{"compound": "Zr₅Ge₄", "space_group": "P6₃/mcm, #193", "method": "r²SCAN", "Drude plasma energy ħΩ_p [eV]": 3.01, "root-mean-square Fermi velocity [×10⁵ m/s]": 3.92, "resistivity–mean free path product (ρλ) [×10⁻¹⁶ Ω m²]": 22.6, "lowest Drude plasma frequency [eV]": 2.42, "largest principal value of ωp [eV]": 3.94, "product of bulk resistivity and mean free path (ρ0λ) along the optimal axis [×10⁻¹⁶ Ω m²]": 14.7}
{"compound": "Tb₅Sb₃", "space_group": "P6₃/mcm, #193", "method": "r2SCAN+rVV10", "worst-axis ρ0λ [×10⁻¹⁶ Ω m²]": 34.1}
{"compound": "Hf₄AuSb", "space_group": "C2/m, #12", "method": "r²SCAN", "average QTAIM atomic volume of Hf [Å3]": 18.3, "average QTAIM atomic volume of Au [Å3]": 25.7, "average QTAIM atomic volume of Sb [Å3]": 26.9}
{"compound": "HfTi2As2", "space_group": "P4/mbm", "method": "r²SCAN", "color coordinate L*": 76, "a* (CIELAB colour)": 3, "yellowness (b*)": 6, "chroma (C*ab)": 6}